Crystal, Space group, System, Functional, Result, experiment
ordered Sn0.25Ge0.75Te, "Pm, No. 6", (001) plane strained biaxially by +1%, rev-vdW-DF2, lattice parameter along the a axis 4.623 Å; lattice constant b 4.308 Å; unit-cell edge length c 11.87 Å; ρ_calc 5.952 g cm⁻³; mean nearest-neighbour distance 2.815 Å; minimum first-shell coordination distance d_min of Te 2.764 Å, -
Ni4GeSi3, Pm, +1.5% uniaxial strain along [001], DFT-LDA, lattice parameter along the a axis 5.083 Å; lattice constant b 3.339 Å; unit-cell edge length c 5.605 Å; ρ_calc 6.836 g cm⁻³; mean nearest-neighbour distance 2.258 Å; minimum first-shell coordination distance d_min of Ni 2.236 Å, -
Mo3VS8, P-6m2, -3% biaxial strain in the (0001) plane, PBE+D3(BJ), lattice parameter along the a axis 3.052 Å; unit-cell edge length c 24.16 Å; ρ_calc 5.072 g cm⁻³; mean nearest-neighbour distance 2.364 Å; minimum first-shell coordination distance d_min of V 2.319 Å; largest V–ligand distance in the first coordination shell 2.319 Å, -
YScIn2N4, R-3m, -3% uniaxial strain along [11-20], r²SCAN, lattice parameter along the a axis 3.338 Å; unit-cell edge length c 31.99 Å; ρ_calc 6.909 g cm⁻³; mean nearest-neighbour distance 2.292 Å; minimum first-shell coordination distance d_min of In 2.307 Å; largest In–ligand distance in the first coordination shell 2.400 Å, -
ordered Sn0.5Si0.125Ge0.375, "Pm, No. 6", -, GGA-PBEsol, lattice parameter along the a axis 6.092 Å; lattice constant b 4.301 Å; unit-cell edge length c 8.582 Å; ρ_calc 5.323 g cm⁻³; mean nearest-neighbour distance 2.526 Å; conventional unit-cell parameter β 90.03 deg, -
Cu2Sb-type AlMnGe, -, -, GGA-PBEsol, lattice parameter along the a axis 3.860 Å; unit-cell edge length c 5.830 Å; ρ_calc 5.908 g cm⁻³; mean nearest-neighbour distance 2.512 Å, "a = 3.914, c = 5.933 Å (Cu2Sb type), density 5.65 g/cm³ (tetragonal)"
ZnMg2O3, "P-3m1, No. 164", (0001) plane strained biaxially by +0.75%, GGA-PBEsol, lattice parameter along the a axis 3.019 Å; unit-cell edge length c 7.279 Å; ρ_calc 4.682 g cm⁻³; mean nearest-neighbour distance 2.114 Å; minimum first-shell coordination distance d_min of Mg 2.105 Å; largest Mg–ligand distance in the first coordination shell 2.122 Å, -
ordered InSe0.75S0.25, "R3m, No. 160", -, PBE+D3(BJ), lattice parameter along the a axis 4.023 Å; unit-cell edge length c 48.86 Å; ρ_calc 5.297 g cm⁻³; mean nearest-neighbour distance 2.634 Å; minimum first-shell coordination distance d_min of S 2.569 Å; largest S–ligand distance in the first coordination shell 2.569 Å, -